Q: What does LDA give for the (010) surface of Cd2SnO4 (Pbam) (10.0 Å film) (remark: doubtful: it includes the strain energy of another functional's geometry)?
A: The γ_surf is 1.14 J/m^2.

Q: What does optB88-vdW give for a (100)-oriented Si₅C₂Ge₃ surface (No. 119) (3.6 Å thick film) (remark: doubtful: it includes the strain energy of another functional's geometry)?
A: The γ_surf is 0.96 J/m^2.

Q: What does TPSS give for a (112̄0)-oriented Pb₂SSe surface (No. 156) (10.4 Å thick film) (remark: doubtful: it includes the strain energy of another functional's geometry)?
A: The γ_surf is 0.38 J/m^2.

Task: estimate the revPBE result for a (110)-oriented WSnS₂Te₂ surface (No. 44) (5.4 Å thick film) (remark: doubtful: it includes the strain energy of another functional's geometry).
Answer: γ_surf 0.12 J/m^2

Task: estimate the SevenNet-l3i5 (machine-learned potential) result for a (001)-oriented W₂Re surface (No. 69) (13.3 Å thick film).
Answer: γ_surf 3.23 J/m^2

Q: What does PET-OMat-S (machine-learned potential) give for the (110) surface of MnFeNi2 (P4mm) (5.2 Å film)?
A: The γ_surf is 2.35 J/m^2.

Q: What does PBEsol give for a (010)-oriented β-BiF₃ surface (10.8 Å thick film)?
A: The γ_surf is 0.34 J/m^2.

Task: estimate the r2SCAN+rVV10 result for a (101̄0)-oriented MgZnSe₂ surface (No. 166) (5.5 Å thick film) (remark: doubtful: it includes the strain energy of another functional's geometry).
Answer: γ_surf 0.58 J/m^2

Task: estimate the PBE result for the (010) surface of Cd4SSeTe2 (Cm) (6.6 Å film) (remark: doubtful: it includes the strain energy of another functional's geometry).
Answer: γ_surf 0.23 J/m^2

Task: estimate the LDA result for the (11-20) surface of TlInS2-II (R-3m) (7.7 Å film) (remark: doubtful: it includes the strain energy of another functional's geometry).
Answer: γ_surf 0.50 J/m^2

Task: estimate the PBE result for a (112̄0)-oriented InGaTe₂ surface (No. 166) (4.3 Å thick film).
Answer: γ_surf 0.12 J/m^2

Task: estimate the PBE result for a (010)-oriented HfZrCN surface (No. 11) (4.9 Å thick film) (remark: doubtful: it includes the strain energy of another functional's geometry).
Answer: γ_surf 3.33 J/m^2

Q: What does PBEsol give for a (101̄0)-oriented ScAlN₂ surface (No. 166) (4.4 Å thick film)?
A: The γ_surf is 2.91 J/m^2.

Q: What does SevenNet-l3i5 (machine-learned potential) give for a (100)-oriented Si₃C₂Ge surface (No. 44) (6.2 Å thick film)?
A: The γ_surf is 1.16 J/m^2.

Q: What does PBE+D3 give for a (101̄1)-oriented CaMg₂Sb₂ surface (No. 164) (14.2 Å thick film) (remark: doubtful: it includes the strain energy of another functional's geometry)?
A: The γ_surf is 0.91 J/m^2.

Task: estimate the PBEsol result for a (010)-oriented Y₂Sc₂AlPN₄ surface (No. 44) (4.5 Å thick film).
Answer: γ_surf 1.08 J/m^2